Computed values

formula	symmetry	system	method	lattice constant a [Å]	lattice constant c [Å]	density [g/cm³]	mean distance to the nearest neighbour [Å]	shortest distance from Pd to its first shell of neighbours [Å]	longest distance from Pd to its first shell of neighbours [Å]
Pd₂W₃	I4/mmm	+2% biaxial strain in the (110) plane	r2SCAN	2.680	21.45	16.50	2.680	2.680	2.894